With RPBE, we obtain for the (151) Pt$_{3}$Si surface (space group Cmcm) a RPBE-calculated hydrogen adsorption energy ΔE_H* of -0.45 eV, an OH adsorption energy (RPBE) of -0.02 eV and a RPBE adsorption energy difference ΔE_H − ΔE_OH of -0.43 eV. With RPBE, we obtain for the (1-10) surface of LaMo6Se4S4 (space group P1) a RPBE-calculated hydrogen adsorption energy ΔE_H* of 0.22 eV, a RPBE-calculated nitrogen adsorption energy ΔE_N* of 0.76 eV and a RPBE adsorption energy of H relative to that of N of -0.54 eV. With RPBE, we obtain for the (0001) TaRu$_{3}$ surface (space group P$\bar{6}$m2) a RPBE-calculated hydrogen adsorption energy ΔE_H* of -0.54 eV. With RPBE, we obtain for the (100) Na$_{2}$PdPtCuAg surface (space group P$\bar{1}$) (remark: relaxed again to a volume 8% larger than its try's) a RPBE-calculated hydrogen adsorption energy ΔE_H* of -0.44 eV, an OH adsorption energy (RPBE) of -0.10 eV and a RPBE adsorption energy difference ΔE_H − ΔE_OH of -0.34 eV. With RPBE, we obtain for the (100) PdPS surface (space group Pbcn) (slab: large) a RPBE-calculated hydrogen adsorption energy ΔE_H* of 1.36 eV, a RPBE-calculated sulfur adsorption energy ΔE_S* of 1.44 eV and a RPBE adsorption energy of H relative to that of S of -0.08 eV. Calculations on the (10$\bar{1}$0) Ga$_{38}$As$_{33}$ surface (space group P31m) with RPBE (remark: relaxed again to a volume 9% larger than its try's) yield a RPBE-calculated hydrogen adsorption energy ΔE_H* of -0.20 eV. Calculations on the (100) Zr$_{6}$In$_{2}$N surface (space group Fm$\bar{3}$m) with RPBE yield a RPBE-calculated hydrogen adsorption energy ΔE_H* of -0.98 eV. Calculations on the (112) Rh$_{2}$ZnTe surface (space group I4/mmm) with RPBE yield a RPBE-calculated hydrogen adsorption energy ΔE_H* of -0.14 eV, an OOH adsorption energy (RPBE) of 3.59 eV and a RPBE adsorption energy difference ΔE_H − ΔE_OOH of -3.73 eV. With RPBE, we obtain for the (001) Ba$_{4}$RuO$_{6}$ surface (space group I4/mmm) (slab: large) a RPBE-calculated hydrogen adsorption energy ΔE_H* of -0.38 eV, a CO adsorption energy (RPBE) of -0.71 eV and a RPBE adsorption energy difference ΔE_H − ΔE_CO of 0.33 eV. Calculations on the (010) surface of B33 HfNi (space group Cmcm) with RPBE yield a RPBE-calculated hydrogen adsorption energy ΔE_H* of -0.66 eV. Calculations on the (001) Ta$_{3}$Sn surface (space group P4/nmm) (slab: large) with RPBE yield a RPBE-calculated hydrogen adsorption energy ΔE_H* of -0.19 eV. Calculations on the (01$\bar{1}$8) Y$_{2}$Mg$_{2}$NiCuBi$_{4}$ surface (space group R3m) with RPBE (remark: relaxed again to a volume 12% larger than its try's) yield a RPBE-calculated hydrogen adsorption energy ΔE_H* of -0.18 eV. With RPBE, we obtain for the (001) CsPt$_{5}$Ga$_{8}$ surface (space group P4/mmm) (remark: relaxed again to a volume 9% larger than its try's) a RPBE-calculated hydrogen adsorption energy ΔE_H* of -0.05 eV. Calculations on the (210) surface of Pt2Ga (space group Pnma) with RPBE yield a RPBE-calculated hydrogen adsorption energy ΔE_H* of -0.37 eV, a CH$_{3}$ adsorption energy (RPBE) of 0.62 eV and a RPBE adsorption energy difference ΔE_H − ΔE_CH$_{3}$ of -1.00 eV. With RPBE, we obtain for the (10$\bar{1}$1) Cu$_{3}$Pd$_{12}$SnS$_{7}$ surface (space group R3m) (remark: relaxed again to a volume 9% larger than its try's) a RPBE-calculated hydrogen adsorption energy ΔE_H* of -0.03 eV. Calculations on the (010) CaGe surface (space group Cmcm) (slab: large) with RPBE yield a RPBE-calculated hydrogen adsorption energy ΔE_H* of 0.07 eV.